[GGA-PBEsol] In6GaSn2 (C2/m), (100) surface, 18.6 Å film (remark: doubtful): density of states within about 0.2 eV of the Fermi level = 0.473 states/eV per atom
[r2SCAN+SOC] Zr7C2N5 (No. 2), neutral N-on-C antisite defect (NC), 28-atom host supercell: density of states within about 0.4 eV of the Fermi level = 0.293 states/eV per atom
[PET-OMat-S (machine-learned potential)] RuAgCu2(11-20) surface (No. 156), 5.3 Å slab: surface energy = 1.42 J/m²
[r²SCAN] Fe3Pt5Co2 (P2/m): mean distance from Co to its 12 nearest neighbours = 2.680 Å
[r²SCAN] BiAs3(0001) surface (No. 166), 3.7 Å slab: ionization potential = 5.40 eV
[r²SCAN] Nb5Pt4Cu (P4/mmm), neutral Pt vacancy (site 1 of 2), 40-atom cell: mean outward shift of the defect site's first shell of neighbours = -0.018 Å, largest shift of a host atom = 0.044 Å
[r2SCAN+rVV10] W8Ir8MnCo15 (No. 8): density of states within about 0.4 eV of the Fermi level = 0.568 states/eV per atom, spin polarisation near the Fermi level = 0.55 %, largest spin moment on one atom = 3.197 μB
[r²SCAN] Sr2As3P3 (Cm): density = 4.274 g/cm³, mean distance to the nearest neighbour = 2.516 Å, lattice constant a = 9.436 Å, lattice constant b = 7.546 Å, lattice constant c = 5.843 Å, β of the conventional cell = 113.0 °